Crystal, Space group, System, Theory, Remark, Result
tetragonal Pt9CuZn2, P4/mmm, "neutral copper-on-platinum antisite defect (site 1 of 4), calculated in a cell of 48 atoms", HSE06 hybrid DFT, -, N(E) within ~0.4 eV of E_F 0.602 states/eV per atom
rhombohedral Bi2Se2Te, R3m, "atomically thin sheet, 1-layer slab", HSE06+BSE, -, exciton binding energy (lowest direct state) 0.270 eV; E_X (lowest bright state) 1.459 eV
cubic Pd2AgSb, Fm-3m, -, HSE06 hybrid DFT, -, N(E) within ~0.2 eV of E_F 0.391 states/eV per atom; ⟨v_F⟩ 8.161 10⁵ m/s
tetragonal MnFeSn4, I422, -, DFT-LDA, -, magnetization M 0.49 Bohr magnetons per atom
orthorhombic TiNiAl3, Cmcm, -, r2SCAN meta-GGA, -, E_f -0.30 eV atom⁻¹
Pt4Ni5, -, "thin (100)-oriented layer, approximately 8 Å thick, {110} in cubic notation, with cobalt replacing the outermost nickel", HSEsol, -, calculated VBM–CBM gap 0.00 eV
orthorhombic AuAl, Pnma, "(100) face, t_film = 15.5 Å", DFT-LDA, -, electron work function 4.51 eV
cubic Fr2AgSbCl6, Fm-3m, "neutral oxygen interstitial, calculated in a cell of 30 atoms", TM, "doubtful: differences from other cells or methods may come from unequal k-meshes, smearings or other settings", max. atomic spin moment m_s 1.328 μB
WMoRhAl5, P4/mmm, "Si substituting for Al (next to 6 Al, 2 Mo, 2 Rh and 2 W), 1 in 20", optB86b-vdW, -, N(E) within ~0.4 eV of E_F 0.669 states/eV per atom
CaNi2P4, Fddd, "(010) surface, 11.5 Å film", r2SCAN meta-GGA, -, ⟨d_NN⟩ 2.262 Å; film thickness measured between the outermost atomic centers 10.44 Å; minimum interatomic distance 2.104 Å
trigonal Ga2B4As3Sb3, P3m1, "aluminum incorporated on the boron sublattice (site 3 of 4), 1/12 substitution", DFT (PBEsol), -, energy of substitution 0.18 eV
monoclinic ordered Ge0.5Si0.5O2, Pc, -, DFT (PBEsol), -, E_f -2.29 eV atom⁻¹
Sc6Au5Ag, -, "thin (010)-oriented layer, approximately 7 Å thick, {110} in cubic notation, with lithium replacing the outermost gold", r2SCAN meta-GGA, -, N(E) within ~0.2 eV of E_F 1.288 states/eV per atom
CaZnAsCl, -, "S substituting for Cl in a sheet, 1 in 8", r2SCAN meta-GGA, "doubtful: the moment doesn't fit the electron count, so bands are partly filled on this k-mesh", total magnetic moment per cell 0.556 μB; max. atomic spin moment m_s 0.055 μB
Fe5WSi4, P4/mmm, "(110) surface, 3.8 Å film", r2SCAN meta-GGA, -, N(E) within ~0.2 eV of E_F 0.802 states/eV per atom; spin polarization near the Fermi level -47.06 %; max. atomic spin moment m_s 2.452 μB
C14 Laves phase TaCo2, -, -, PBEsol+DMFT, -, largest persistent d-electron local moment in the paramagnet 0.359 μB; largest unscreened (instantaneous) d-shell local moment 1.512 μB
AcOBr, P4/nmm, "(100) surface, 8.5 Å film", r2SCAN meta-GGA, -, specific surface energy 0.69 J m-2
orthorhombic HfNb3CN2, Imm2, "(010) face, t_film = 11.1 Å", r2SCAN+rVV10, -, N(E) within ~0.2 eV of E_F 0.433 states/eV per atom
InMnTiS3, Cmcm, "neutral Mn-on-Ti antisite, 36-atom cell, from the pure elements", DFT-LDA, not the ground state; doubtful: it includes the strain energy of another functional's geometry, ΔE_f 2.90 eV
monoclinic Ti10NiSnSb4, C2, "neutral nickel-on-titanium antisite defect (15-fold site), calculated in a cell of 32 atoms", HSE06 hybrid DFT, -, N(E) within ~0.4 eV of E_F 0.609 states/eV per atom
orthorhombic YNiCu, Pmma, "neutral vacant yttrium site, supercell size: 24 atoms, reference: pure elements", DFT (PBEsol), -, ΔE_f 4.09 eV
ScNiGa2, Cmcm, "(010) surface, 14.2 Å film", DFT (PBEsol), -, calculated VBM–CBM gap 0.00 eV
monoclinic RbNaCuP, P21/m, "neutral vacant phosphorus site, calculated in a cell of 32 atoms", DD-r2SCANH, doubtful: the result may have an error that comes from the set-up or the analysis, max. atomic spin moment m_s 0.025 μB
A15 Mo3Al, Pm-3n, "palladium incorporated on the aluminum sublattice, 1/8 substitution", rMS-RPBEl, -, N(E) within ~0.4 eV of E_F 0.507 states/eV per atom
IrZn2Ge, -, "(0001) film, about 8 Å thick (on the ordered crystal's own axes), with Hg for the outermost Zn", HSE06 hybrid DFT, -, N(E) within ~0.2 eV of E_F 0.398 states/eV per atom
monoclinic La2ScInO6, P21/c, "lead incorporated on the indium sublattice, 1/4 substitution", WC, -, total magnetic moment per cell 0.952 μB; max. atomic spin moment m_s 0.225 μB
HgGeSe, P21/m, -, DFT (PBEsol), without LO-TO splitting, highest Γ-point phonon frequency 169 cm^-1
hexagonal Co17Sb, P-6m2, widely separated impurity pair, AM05, -, N(E) within ~0.4 eV of E_F 1.070 states/eV per atom; spin polarization near the Fermi level -55.80 %; max. atomic spin moment m_s 1.651 μB
monoclinic Ag3Pd2Sn, C2, -, HSE06 hybrid DFT, -, N(E) within ~0.4 eV of E_F 0.278 states/eV per atom; mixing energy relative to Pd5Sn and Ag5Sn in the R32 structure -34.10 meV per atom
tetragonal CaLaBi6, P4/mmm, "indium incorporated on the bismuth sublattice (next to 8 Bi and 4 Ca), 1/24 substitution", HSE12, -, N(E) within ~0.4 eV of E_F 0.459 states/eV per atom
monoclinic Ba2LaNbO6, C2/m, "iridium incorporated on the niobium sublattice, 1/4 substitution", rev-vdW-DF2, -, calculated E_gap (HOMO-LUMO) 0.050 eV
MgHfIr2, P4/mmm, -, r2SCAN meta-GGA, -, atomic volume 16.1 Å³/atom